compound & case & functional & remark & E$_{seg}$ at the most stable site vs. the same site type in bulk Al$_{3}$Sc (negative if bound) [eV] \\
\hline
P substituting for Al at the Σ11 (113)[1-10] symmetric tilt grain boundary in L12 Al3Sc & 0.9 solute atoms per nm² & DFT (r2SCAN) & not checked against measurements & -0.69 \\